First-principles data

crystal	system	functional	remark	Ga 2p core-level shift (CLS) from the mean Ga binding energy in the pristine film [eV]
amorphous In-Ga oxide (In:Ga = 1:5)	Ga atom (with a share of the trapped electrons; neighbours O at 1.86, 1.91 and 1.96 Å; nearest metal Ga at 2.42 Å; 1.7 Å from the defect) at an O vacancy (charge 0; the missing O was bonded to 3 Ga; nearest metals Ga at 1.7 Å, Ga at 2.2 Å, Ga at 2.2 Å, Ga at 3.4 Å and Ga at 3.5 Å)	r2SCAN ΔSCF	not checked against measurements; a learned potential made the glass; includes a lasting rearrangement of the glass	-0.23